DFT results

1. double perovskite strontium magnesium molybdenum oxide (space group No. 87), Li(Sr): DD-RSH-CAM (remark: further charges may be stable) transition level (+1/−1) above E_v 1.84 eV, transition level (+1/−1) below E_c 2.79 eV
2. Sc2Te3 (space group Fddd), Hf on Sc's site, site 16g at 0.12 0.12 0.04: hybrid DFT (HSE06) donor level (+1/0) above E_v 0.61 eV, donor ionization energy (+1/0) 0.00 eV
3. defect chalcopyrite zinc aluminum selenide, N(Se): hybrid DFT (HSE06) donor level (+1/0) above E_v 0.31 eV, donor ionization energy (+1/0) 2.98 eV, acceptor ionization energy (0/−1) 0.81 eV, acceptor level (0/−1) below E_c 2.49 eV
4. 2H-tungsten(IV) selenide (space group No. 194), W(Se): r2SCAN+rVV10 with HSE06 band edges (remark: further charges may be stable) donor level (+1/0) above E_v 0.70 eV, donor ionization energy (+1/0) 0.80 eV, acceptor ionization energy (0/−1) 1.07 eV, acceptor level (0/−1) below E_c 0.43 eV